First-principles data

Crystal & Case & Functional & Remark & Initial-state zinc 1s core-electron binding energy minus its mean value in the film without defects [eV] & Initial-state zinc 1s core-electron binding energy minus that of the same atom without the defect [eV] \\
\hline
amorphous In-Ga-Zn oxide (In:Ga:Zn = 2:1:2) & Zn atom (bonded to 4 O; 3.81 Å from the defect) at an O vacancy holding one H (charge +1; as H on metal; the missing O was bonded to 1 In, 1 Ga and 1 Zn; nearest metals Ga at 1.9 Å, Zn at 2.2 Å, Zn at 2.7 Å, In at 3.0 Å and Ga at 3.7 Å) & r2SCAN meta-GGA & not checked against measurements; a learned potential made the glass; without the cell's charged background, about 0.2 eV higher per unit of positive charge; with the core hole its sign may differ & -0.05 & 0.06 \\